Computed values

## CdTlSb (Pnma)
r²SCAN+rVV10 results
bulk modulus B: 42 GPa